crystal  method  remark  highest occupied level relative to the bulk valence band maximum [eV]  lowest unoccupied level relative to the bulk conduction band minimum [eV]
Σ17 [001] symmetric tilt grain boundary on the (530) plane of rocksalt MgO  DFT (r2SCAN)  from thin grains and few k-points, so it can be tenths of an eV off; a lower structure may exist  0.02  -1.70
the Σ29 (730)[001] symmetric tilt grain boundary in diamond-cubic Si  DFT (r2SCAN)  from thin grains and few k-points, so it can be tenths of an eV off  -0.11  0.11
Σ67 (337)[1-10] symmetric tilt grain boundary in diamond-cubic C  DFT (r2SCAN)  from thin grains and few k-points, so it can be tenths of an eV off; a lower structure may exist  -0.30  -0.38